Computed values

Formula & Case & Theory & Remark & Result \\
\hline
HF₂⁻ attack cleaving the Si–O bond of Si(CH₃)₂–O in the cyclic cluster Si(CH₃)₂O(SiH₂O) modelling a low-k organosilicate, in aqueous solution & 3 further explicit waters, etchant at 1 mol/L, associative path & ωB97M-V/SMD//B3LYP-D4 & this method missed its lab check & relative Gibbs energy of the pre-reactive complex (25 °C, separated reactants as zero) 30.8 kJ/mol; ΔG_TS1 referenced to the separate reactants (Si–F bond making and H transfer, T = 25 °C) 32.5 kJ/mol; G_rel of the intermediate (adduct, 25 °C, separated reactants as reference) 7.2 kJ/mol; ΔG of the product complex vs. separated reactants (25 °C) -79.9 kJ/mol \\
Si-Si bond oxidation of SiH₃-SiH₃ (silicon cluster model) by H₂O₂ in aqueous solution & 4 further explicit waters, etchant at 1 mol/L, multistep oxidation & PBE0-D3(BJ)/SMD//B3LYP-D4 & this method missed its lab check & relative Gibbs energy of the pre-reactive complex (25 °C, separated reactants as zero) 28.7 kJ/mol; ΔG(INT) vs. separated reactants (bond intact, 25 °C) 90.8 kJ/mol; relative Gibbs energy of TS2 at 25 °C (forming Si-O, breaking Si-Si and O-O, transferring H, separated reactants = 0) 111.0 kJ/mol; ΔG of the product complex vs. separated reactants (25 °C) -455.4 kJ/mol \\
splitting of Ge(SiH₃)₃-OH (SiGe model cluster) at the Ge–O bond by H₂O₂ (its O–O bond remaining unbroken) under aqueous conditions & 3 further explicit waters, etchant at 1 mol/L, direct path with no adduct & r2SCAN-D4/SMD//B3LYP-D4 & this method missed its lab check & relative Gibbs energy of the pre-reactive complex (25 °C, separated reactants as zero) 14.4 kJ/mol; Gibbs free energy of the transition state (Ge–O formation, Ge–O cleavage and 4 H transfers) relative to the separated reactants at 25 °C 82.7 kJ/mol; ΔG of the product complex vs. separated reactants (25 °C) 13.0 kJ/mol \\
Ti–O cleavage reaction Ti(OH)₃–OSi(OH)₃ + H₂O₂ in water (titanium silicate cluster model, O–O bond unbroken) & 3 further explicit waters, etchant at 1 mol/L, a path on which the metal first binds the new group & LC-ωPBE-D3(BJ)/SMD//B3LYP-D4 & this method missed its lab check; includes the metal's uptake of water; the metal may hold too few waters; forms with a further bridge, which can be much lower, were left out & relative Gibbs energy of the pre-reactive complex (25 °C, separated reactants as zero) 10.4 kJ/mol; ΔG‡(TS1) vs. separated reactants (Ti–O formation, 25 °C) 17.4 kJ/mol; ΔG of the first intermediate (bond unbroken, new non-aqua ligand on the metal) vs. separated reactants at 25 °C 8.5 kJ/mol; Gibbs free energy of the second transition state (H transfer) relative to the separated reactants at 25 °C 30.5 kJ/mol; ΔG of the second intermediate vs. separated reactants (bond intact, new ligand other than H2O on the metal, 25 °C) -7.6 kJ/mol; TS3 free energy referenced to the free reactants (H transfer, 25 °C) 0.1 kJ/mol \\
wet-etch step in which H₃PO₄ in water breaks the Ga-N bond of the GaN cluster model GaCl₂(H₂O)-NH₂ & 3 further explicit waters, etchant at 1 mol/L, a path on which the metal first binds the new group & PBE0-D3(BJ)/SMD//B3LYP-D4 & this method missed its lab check; includes the metal's uptake of water; the metal may hold too few waters & relative Gibbs energy of the pre-reactive complex (25 °C, separated reactants as zero) 13.4 kJ/mol; ΔG of the intermediate vs. separated reactants (bond intact, new ligand other than H2O on the metal, 25 °C) -3.1 kJ/mol; Gibbs energy at 25 °C of the second transition state, where the gallium–nitrogen bond breaks, referenced to infinitely separated reactants 35.9 kJ/mol \\
Si-N bond-breaking reaction in wet etching of silicon nitride (modeled as a Si(NHSiH₃)(NH₂)₂-NH₂ cluster) by aqueous HF₂⁻ with NH₄⁺ & 3 further explicit waters, etchant at 1 mol/L, its parts already together, associative path & LC-ωPBE-D3(BJ)/SMD//B3LYP-D4 & this method missed its lab check & relative Gibbs energy of the pre-reactive complex (25 °C, separated reactants as zero) 0.6 kJ/mol; ΔG‡(TS1) vs. separated reactants (Si–F formation, 25 °C) 19.2 kJ/mol; G_rel of the intermediate (adduct, 25 °C, separated reactants as reference) -35.9 kJ/mol; Gibbs energy at 25 °C of the second transition state, where the silicon–nitrogen bond breaks, referenced to infinitely separated reactants -4.7 kJ/mol; ΔG of the product complex vs. separated reactants (25 °C) -62.9 kJ/mol \\
the aqueous cleavage of the Si-O bond of Si(OH)3-OSi(OH)2F (a cluster model of SiO2) by water (helped by H3PO4) & 3 further explicit waters, etchant at 1 mol/L, associative path & ωB97M-V/SMD//B3LYP-D4 & this method missed its lab check & relative Gibbs energy of the pre-reactive complex (25 °C, separated reactants as zero) 5.7 kJ/mol; ΔG‡(TS1) vs. separated reactants (Si–O formation, 25 °C) 59.5 kJ/mol; G_rel of the intermediate (adduct, 25 °C, separated reactants as reference) 58.2 kJ/mol; Gibbs energy change from the separated reactants to transition state 2 (Si–O bond scission accompanied by 2 hydrogen transfers) at 25 °C 66.9 kJ/mol; ΔG of the product complex vs. separated reactants (25 °C) 24.1 kJ/mol \\
the aqueous oxidation of the Si-H bond of Si(SiH3)2(OH)-H (a cluster model of silicon) by H2O2 with HF & 3 further explicit waters, etchant at 1 mol/L, its parts already together, multistep oxidation & LC-ωPBE-D3(BJ)/SMD//B3LYP-D4 & this method missed its lab check & relative Gibbs energy of the pre-reactive complex (25 °C, separated reactants as zero) 14.9 kJ/mol; G_rel of the intermediate (adduct, 25 °C, separated reactants as reference) 65.7 kJ/mol; free-energy barrier height of TS2 vs. free reactants (H–O made, Si–H and O–O broken, 3 H transferred), 25 °C 127.0 kJ/mol; ΔG of the product complex vs. separated reactants (25 °C) -424.6 kJ/mol \\
Si–Si bond-breaking reaction of F⁻ with Si(OH)₃-Si(SiH₃)(GeH₃)₂, a cluster model for SiGe, in water & 3 further explicit waters, etchant at 1 mol/L, associative path & ωB97M-V/C-PCM//B3LYP-D4 & this method missed its lab check & relative Gibbs energy of the pre-reactive complex (25 °C, separated reactants as zero) 4.8 kJ/mol; ΔG‡(TS1) vs. separated reactants (Si–F formation, 25 °C) 42.1 kJ/mol; G(first intermediate, adduct) − G(separated reactants) at 25 °C 22.7 kJ/mol; free energy of the Si–Si cleavage transition state TS2 at 25 °C relative to the reactants at infinite separation 24.1 kJ/mol; second-intermediate free energy referenced to the free reactants (bond broken, entering group bonded to the centre, 25 °C) -18.6 kJ/mol; TS3 free energy referenced to the free reactants (H transfer, 25 °C) 9.6 kJ/mol \\
wet-etch step in which H₃PO₄ in water breaks the Sc-N bond of the ScN cluster model ScCl₂(H₂O)-NHSc(OH)₂(H₂O) & 3 further explicit waters, etchant at 1 mol/L, a path on which the metal first binds the new group & PBE0-D3(BJ)/SMD//B3LYP-D4 & this method missed its lab check; includes the metal's uptake of water; the metal may hold too few waters; forms with a further bridge, which can be much lower, were left out & relative Gibbs energy of the pre-reactive complex (25 °C, separated reactants as zero) -109.6 kJ/mol; ΔG‡(TS1) vs. separated reactants (Sc–O formation, 25 °C) -94.4 kJ/mol; ΔG of the intermediate vs. separated reactants (bond intact, new ligand other than H2O on the metal, 25 °C) -137.4 kJ/mol; ΔG of the product complex vs. separated reactants (25 °C) -190.4 kJ/mol \\
aqueous cleavage of the B-O bond of B(OH)2-OPO(OH)2 (a cluster model of borophosphosilicate glass) by H3PO4 & 3 further explicit waters, etchant at 1 mol/L, associative path & LC-ωPBE-D3(BJ)/SMD//B3LYP-D4 & this method missed its lab check & relative Gibbs energy of the pre-reactive complex (25 °C, separated reactants as zero) -0.7 kJ/mol; Gibbs activation energy ΔG‡ of TS1 measured from the separate reactants (2 H transfers with formation of the B-O bond, 25 °C) 15.8 kJ/mol; G(first intermediate, adduct) − G(separated reactants) at 25 °C -15.8 kJ/mol; Gibbs free energy of the second transition state (H transfer) relative to the separated reactants at 25 °C -15.6 kJ/mol; Gibbs free energy change from the separated reactants to the second intermediate, an adduct, at 25 °C -14.2 kJ/mol; Gibbs free energy of TS3 (B-O bond cleavage and H transfer) relative to the separated reactants at 25 °C 10.2 kJ/mol \\
acid hydrolysis of the Sn–O bond in the SnO₂ cluster model Sn(OH)₃-OSn(OH)₃ by aqueous H₃O⁺ & 4 further explicit waters, etchant at 1 mol/L, hydrolysis & r2SCAN-D4/SMD//B3LYP-D4 & this method missed its lab check; includes the metal's uptake of water; the metal may hold too few waters; forms with a further bridge, which can be much lower, were left out & relative Gibbs energy of the pre-reactive complex (25 °C, separated reactants as zero) -115.9 kJ/mol; Gibbs energy of the transition state relative to the separated reactants (Sn-O breaks and 2 H transfers, 25 °C) -75.5 kJ/mol; ΔG of the product complex vs. separated reactants (25 °C) -102.3 kJ/mol \\
cleavage of the aluminum-nitrogen (Al-N) bond of the AlN model cluster Al(OH)₂(H₂O)-NHAl(OH)₂(H₂O) by H₂O₂ in water, the O-O bond of H₂O₂ remaining whole & 3 further explicit waters, etchant at 1 mol/L, a path on which the metal first binds the new group & LC-ωPBE-D3(BJ)/SMD//B3LYP-D4 & this method missed its lab check; includes the metal's uptake of water; the metal may hold too few waters; forms with a further bridge, which can be much lower, were left out & relative Gibbs energy of the pre-reactive complex (25 °C, separated reactants as zero) -10.4 kJ/mol; Gibbs activation energy ΔG‡ of TS1 measured from the separate reactants (2 H transfers with formation of the Al-O bond, 25 °C) 31.0 kJ/mol; ΔG of the intermediate vs. separated reactants (bond intact, new ligand other than H2O on the metal, 25 °C) 2.4 kJ/mol; ΔG‡ of the second TS (Al–N scission with H transfer, 25 °C) measured from the separated reactants 63.6 kJ/mol; ΔG of the product complex vs. separated reactants (25 °C) -38.9 kJ/mol \\
the aqueous oxidation of the Si-H bond of SiH(GeH3)2-H (a cluster model of SiGe) by H2O2 with NH3 & 3 further explicit waters, etchant at 1 mol/L, its parts already together, multistep oxidation & r2SCAN-D4/SMD//B3LYP-D4 & this method missed its lab check & relative Gibbs energy of the pre-reactive complex (25 °C, separated reactants as zero) 27.6 kJ/mol; ΔG_TS1 referenced to the separate reactants (Si–O bond making and H transfer, T = 25 °C) 52.2 kJ/mol; G_rel of the intermediate (adduct, 25 °C, separated reactants as reference) 42.9 kJ/mol; free energy of the second transition state (formation of the H-O bond with cleavage of the Si-H and O-O bonds) with respect to the isolated reactants at 25 °C 66.6 kJ/mol; ΔG of the product complex vs. separated reactants (25 °C) -390.6 kJ/mol \\
H₂O₂-induced Ge-O bond rupture in Ge(OH)F₂-OSiH₃ in water, without breaking the O-O bond of H₂O₂, a cluster model of SiGe's oxide & 3 further explicit waters, etchant at 1 mol/L, associative path & PBE0-D3(BJ)/SMD//B3LYP-D4 & this method missed its lab check & relative Gibbs energy of the pre-reactive complex (25 °C, separated reactants as zero) 19.2 kJ/mol; G(first intermediate, adduct) − G(separated reactants) at 25 °C 11.9 kJ/mol; Gibbs free energy change from the separated reactants to the second intermediate, an adduct, at 25 °C 11.2 kJ/mol; ΔG‡ for Ge-O bond formation via TS3 measured from the separated reactants at 25 °C 32.5 kJ/mol; Gibbs energy ΔG at 25 °C of the third intermediate (an adduct) referenced to infinitely separated reactants 20.1 kJ/mol; TS4 Gibbs energy ΔG referenced to the separate reactants at 25 °C (transfer of hydrogen) 28.5 kJ/mol \\
wet-etch step in which aqueous HF₂⁻ breaks the Si-H bond of the silicon model cluster Si(SiH₃)₃-H & 2 further explicit waters, etchant at 1 mol/L, associative path & LC-ωPBE-D3(BJ)/SMD//B3LYP-D4 & this method missed its lab check & relative Gibbs energy of the pre-reactive complex (25 °C, separated reactants as zero) 32.8 kJ/mol; ΔG‡(TS1) vs. separated reactants (Si–F formation, 25 °C) 78.9 kJ/mol; G_rel of the intermediate (adduct, 25 °C, separated reactants as reference) 74.5 kJ/mol; ΔG of the product complex vs. separated reactants (25 °C) -23.6 kJ/mol \\
reaction in which OH⁻ cleaves the Hf–N bond of Hf(OH)₃-NH₂, a model fragment of an oxidised hafnium nitride surface, in an aqueous medium & 3 further explicit waters, etchant at 1 mol/L, hydrolysis & ωB97M-V/SMD//B3LYP-D4 & this method missed its lab check; includes the metal's uptake of water; the metal may hold too few waters & relative Gibbs energy of the pre-reactive complex (25 °C, separated reactants as zero) -149.6 kJ/mol; Gibbs free energy of activation for Hf–N bond cleavage at 25 °C relative to the separated reactants -102.6 kJ/mol; ΔG of the product complex vs. separated reactants (25 °C) -135.1 kJ/mol \\
acid hydrolysis of the Ga–N bond in the GaN cluster model Ga(OH)₂(H₂O)-NH₂ by aqueous H₃O⁺ & 3 further explicit waters, etchant at 1 mol/L, hydrolysis & ωB97M-V/SMD//B3LYP-D4 & this method missed its lab check; includes the metal's uptake of water; the metal may hold too few waters & relative Gibbs energy of the pre-reactive complex (25 °C, separated reactants as zero) -9.7 kJ/mol \\
NH₃-mediated aqueous Si–N bond hydrolysis in the Si(OSiH₃)₃-NHSiH₃ cluster model of SiO_xN_y & 3 further explicit waters, etchant at 1 mol/L, associative path & ωB97M-V/C-PCM//B3LYP-D4 & this method missed its lab check & relative Gibbs energy of the pre-reactive complex (25 °C, separated reactants as zero) 34.6 kJ/mol; ΔG‡(TS1) vs. separated reactants (Si–O formation, 25 °C) 57.7 kJ/mol; G(first intermediate, adduct) − G(separated reactants) at 25 °C 53.0 kJ/mol; Gibbs free energy change from the separated reactants to the second intermediate, an adduct, at 25 °C 36.1 kJ/mol; TS3 free energy referenced to the free reactants (H transfer, 25 °C) 67.3 kJ/mol; Gibbs energy ΔG at 25 °C of the third intermediate (an adduct) referenced to infinitely separated reactants 26.4 kJ/mol \\
cleavage of the Ge–Ge bond in Ge(GeH₃)(OH)₂-GeH₃ (Ge cluster model) by HF in aqueous solution & 2 further explicit waters, etchant at 1 mol/L, direct path with no adduct & r2SCAN-D4/SMD//B3LYP-D4 & this method missed its lab check & relative Gibbs energy of the pre-reactive complex (25 °C, separated reactants as zero) 13.1 kJ/mol; Gibbs energy of the first transition state relative to the separated reactants, Ge-F forms, Ge-Ge breaks and 2 H transfers, 25 °C 127.1 kJ/mol; Gibbs free energy change from the separated reactants to the bond-cleaved intermediate bearing a new group on the central atom at 25 °C 114.4 kJ/mol; ΔG of the product complex vs. separated reactants (25 °C) -2.9 kJ/mol \\
Si-N bond-breaking reaction in wet etching of silicon nitride by aqueous H₃PO₄ plus H₃O⁺ (cluster model Si(NH₂)₂F-NHSiH₃) & 3 further explicit waters, etchant at 1 mol/L, its parts already together, associative path & PBE0-D3(BJ)/SMD//B3LYP-D4 & this method missed its lab check & relative Gibbs energy of the pre-reactive complex (25 °C, separated reactants as zero) -16.4 kJ/mol; G(first intermediate, adduct) − G(separated reactants) at 25 °C -43.5 kJ/mol; relative Gibbs energy of TS2 (3 H transfers, 25 °C, separated reactants = 0) -41.5 kJ/mol; Gibbs free energy change from the separated reactants to the second intermediate, an adduct, at 25 °C -79.6 kJ/mol; ΔG‡ for Si-O bond formation via TS3 measured from the separated reactants at 25 °C -30.5 kJ/mol; Gibbs energy ΔG at 25 °C of the third intermediate (an adduct) referenced to infinitely separated reactants -74.2 kJ/mol \\
the aqueous oxidation of the Ge-Si bond of GeH2(SiH3)-SiH3 (a cluster model of SiGe) by HO2⁻ & 4 further explicit waters, etchant at 1 mol/L, multistep oxidation & LC-ωPBE-D3(BJ)/SMD//B3LYP-D4 & this method missed its lab check & relative Gibbs energy of the pre-reactive complex (25 °C, separated reactants as zero) 19.3 kJ/mol; ΔG‡(TS1) vs. separated reactants (Si–O formation, 25 °C) 33.2 kJ/mol; G(INT1) − G(separated reactants) at 25 °C with the bond intact 29.2 kJ/mol; Gibbs energy at 25 °C of the second transition state, where the germanium–silicon bond breaks, referenced to infinitely separated reactants 74.1 kJ/mol; relative Gibbs free energy of intermediate 2 at 25 °C (bond broken and not replaced, separated reactants = 0) 40.2 kJ/mol; Gibbs energy of the third transition state relative to the separated reactants (Ge-O forms, O-O breaks and H transfer, 25 °C) 72.0 kJ/mol \\
the aqueous cleavage of the Si-Si bond of Si(SiH3)(OH)2-SiH3 (a cluster model of silicon) by OH⁻ & 1 further explicit water, etchant at 1 mol/L, associative path & PBE0-D3(BJ)/SMD//B3LYP-D4 & this method missed its lab check; with so few waters the separated reactants lie too high, so the etchant seems too reactive & relative Gibbs energy of the pre-reactive complex (25 °C, separated reactants as zero) -32.4 kJ/mol; Gibbs activation energy ΔG‡ of TS1 measured from the separate reactants (2 H transfers with formation of the Si-O bond, 25 °C) 14.6 kJ/mol; G(first intermediate, adduct) − G(separated reactants) at 25 °C -17.7 kJ/mol; free energy of the Si–Si cleavage transition state TS2 at 25 °C relative to the reactants at infinite separation -10.4 kJ/mol; second-intermediate free energy referenced to the free reactants (bond broken, entering group bonded to the centre, 25 °C) -44.7 kJ/mol; TS3 free energy referenced to the free reactants (H transfer, 25 °C) -37.3 kJ/mol \\
acid hydrolysis of the In–P bond in the InP cluster model In(OH)₂(H₂O)-PH₂ by aqueous H₃O⁺ & 1 further explicit water, etchant at 1 mol/L, hydrolysis & ωB97M-V/SMD//B3LYP-D4 & this method missed its lab check; includes the metal's uptake of water; the metal may hold too few waters; with so few waters the separated reactants lie too high, so the etchant seems too reactive & relative Gibbs energy of the pre-reactive complex (25 °C, separated reactants as zero) -60.3 kJ/mol; first-TS Gibbs energy measured from the separated reactants, 2 H transfers, 25 °C 51.3 kJ/mol; Gibbs energy of the reaction intermediate referenced to the infinitely separated reactants (bond still intact, nothing newly coordinated to the metal except water, 25 °C) -24.0 kJ/mol; Gibbs energy at 25 °C of the second transition state, where the indium–phosphorus bond breaks, referenced to infinitely separated reactants -7.8 kJ/mol; ΔG of the product complex vs. separated reactants (25 °C) -9.2 kJ/mol \\
reaction of water with Si(SiH₃)₃-Br (a cluster model for silicon previously etched with a halogen) that breaks the Si-Br bond in aqueous solution & 1 further explicit water, in pure water, associative path & DLPNO-CCSD(T)/CBS//B3LYP-D4 plus ωB97M-V/SMD solvation & this method missed its lab check & relative Gibbs energy of the pre-reactive complex (25 °C, separated reactants as zero) 28.7 kJ/mol; ΔG‡(TS1) vs. separated reactants (Si–O formation, 25 °C) 32.2 kJ/mol; G_rel of the intermediate (adduct, 25 °C, separated reactants as reference) 33.7 kJ/mol; ΔG of the product complex vs. separated reactants (25 °C) 37.9 kJ/mol \\
the aqueous cleavage of the Si-N bond of Si(NH2)2(OH)-NHSiH3 (a cluster model of silicon nitride) by H3PO4 & 2 further explicit waters, etchant at 1 mol/L, associative path & ωB97M-V/C-PCM//B3LYP-D4 & this method missed its lab check & relative Gibbs energy of the pre-reactive complex (25 °C, separated reactants as zero) -18.9 kJ/mol; ΔG_TS1 referenced to the separate reactants (Si–O bond making and H transfer, T = 25 °C) 14.3 kJ/mol; G(first intermediate, adduct) − G(separated reactants) at 25 °C -45.9 kJ/mol; Gibbs free energy of TS2 (Si–O bond formation) relative to the separated reactants at 25 °C -16.9 kJ/mol; Gibbs free energy change from the separated reactants to the second intermediate, an adduct, at 25 °C -31.5 kJ/mol; Gibbs energy ΔG of transition state 3 (involving 2 hydrogen transfers) at 25 °C referenced to the reactants at infinite separation -5.9 kJ/mol \\
the aqueous cleavage of the Si-O bond of SiF3-OSi(OH)3 (a cluster model of SiO2) by HF2⁻ & 1 further explicit water, etchant at 1 mol/L, associative path & DLPNO-CCSD(T)/CBS//B3LYP-D4 plus ωB97M-V/SMD solvation & this method missed its lab check; with so few waters the separated reactants lie too high, so the etchant seems too reactive & relative Gibbs energy of the pre-reactive complex (25 °C, separated reactants as zero) 6.6 kJ/mol; ΔG‡(TS1) vs. separated reactants (Si–F formation, 25 °C) 10.8 kJ/mol; G(first intermediate, adduct) − G(separated reactants) at 25 °C -26.6 kJ/mol; Gibbs free energy of TS2 (Si–F bond formation with H transfer) relative to the separated reactants at 25 °C 2.7 kJ/mol; Gibbs free energy change from the separated reactants to the second intermediate, an adduct, at 25 °C -0.7 kJ/mol; TS3 free energy referenced to the free reactants (H transfer, 25 °C) 14.7 kJ/mol \\
H₃PO₄/H₃O⁺ pathway for Si–O cleavage of the SiO_xN_y model cluster Si(NH₂)(OH)₂-OSiH₃ in water & 3 further explicit waters, etchant at 1 mol/L, its parts already together, associative path & r2SCAN-D4/SMD//B3LYP-D4 & this method missed its lab check & relative Gibbs energy of the pre-reactive complex (25 °C, separated reactants as zero) -18.7 kJ/mol; ΔG‡(TS1) vs. separated reactants (Si–O formation, 25 °C) 15.5 kJ/mol; G(first intermediate, adduct) − G(separated reactants) at 25 °C -5.1 kJ/mol; Gibbs free energy of TS2 (Si–O bond formation) relative to the separated reactants at 25 °C 34.8 kJ/mol; Gibbs free energy change from the separated reactants to the second intermediate, an adduct, at 25 °C -4.4 kJ/mol; TS3 free energy referenced to the free reactants (H transfer, 25 °C) -4.3 kJ/mol \\
wet-etch step in which HF in water breaks the Sn-O bond of the SnO₂ cluster model Sn(OH)₃-OSn(OH)₃ & 6 further explicit waters, etchant at 1 mol/L, a path on which the metal first binds the new group & LC-ωPBE-D3(BJ)/SMD//B3LYP-D4 & this method missed its lab check; includes the metal's uptake of water; the metal may hold too few waters; forms with a further bridge, which can be much lower, were left out & relative Gibbs energy of the pre-reactive complex (25 °C, separated reactants as zero) -113.7 kJ/mol; Gibbs activation energy ΔG‡ of TS1 measured from the separate reactants (2 H transfers with formation of the Sn-F bond, 25 °C) -70.8 kJ/mol; ΔG of the first intermediate (bond unbroken, new non-aqua ligand on the metal) vs. separated reactants at 25 °C -138.7 kJ/mol; ΔG of the second intermediate vs. separated reactants (bond intact, new ligand other than H2O on the metal, 25 °C) -84.8 kJ/mol; ΔG of the product complex vs. separated reactants (25 °C) -115.5 kJ/mol \\
Si–O cleavage reaction SiF₃–OGa(OH)₂(H₂O) + F⁻ in water (gallium silicate cluster model) & 3 further explicit waters, etchant at 1 mol/L, associative path & r2SCAN-D4/SMD//B3LYP-D4 & this method missed its lab check; includes the metal's uptake of water; the metal may hold too few waters; forms with a further bridge, which can be much lower, were left out & relative Gibbs energy of the pre-reactive complex (25 °C, separated reactants as zero) -21.8 kJ/mol; ΔG‡(TS1) vs. separated reactants (Si–F formation, 25 °C) -6.5 kJ/mol; G(first intermediate, adduct) − G(separated reactants) at 25 °C -41.6 kJ/mol; Gibbs free energy of the second transition state (H transfer) relative to the separated reactants at 25 °C -36.6 kJ/mol; Gibbs free energy change from the separated reactants to the second intermediate, an adduct, at 25 °C -38.6 kJ/mol; ΔG‡ for Si-O bond formation via TS3 measured from the separated reactants at 25 °C -18.5 kJ/mol \\
the aqueous cleavage of the Ge-O bond of Ge(OH)3-OGe(OH)3 (a cluster model of GeO2) by water & 1 further explicit water, in pure water, associative path & r2SCAN-D4/SMD//B3LYP-D4 & this method missed its lab check & relative Gibbs energy of the pre-reactive complex (25 °C, separated reactants as zero) 3.1 kJ/mol; G_rel of the intermediate (adduct, 25 °C, separated reactants as reference) 23.0 kJ/mol; Gibbs energy change from the separated reactants to transition state 2 (Ge–O bond scission accompanied by 2 hydrogen transfers) at 25 °C 54.6 kJ/mol; ΔG of the product complex vs. separated reactants (25 °C) 10.6 kJ/mol \\
Ge–N bond cleavage in GeF₃-NHGe(OH)₃ (a cluster model of an oxidized germanium nitride surface) by HF in aqueous solution & 3 further explicit waters, etchant at 1 mol/L, associative path & r2SCAN-D4/SMD//B3LYP-D4 & this method missed its lab check & relative Gibbs energy of the pre-reactive complex (25 °C, separated reactants as zero) 15.0 kJ/mol; ΔG_TS1 referenced to the separate reactants (Ge–O bond making and H transfer, T = 25 °C) 18.6 kJ/mol; G(first intermediate, adduct) − G(separated reactants) at 25 °C -9.0 kJ/mol; Gibbs free energy change from the separated reactants to the second intermediate, an adduct, at 25 °C -5.2 kJ/mol; Gibbs energy ΔG at 25 °C of the third intermediate (an adduct) referenced to infinitely separated reactants -32.7 kJ/mol; relative Gibbs energy of transition state 4 with respect to the separated reactants, Ge-F bond forming and H transfer, at 25 °C -22.1 kJ/mol \\